Simulation summary

* GeTiSn2O8 in R3m, no. 160: WC (remark: doubtful: it includes the strain energy of another functional's geometry) energy of mixing from GeTi3O8 and GeSn3O8 in the R3m structure -19.79 meV/atom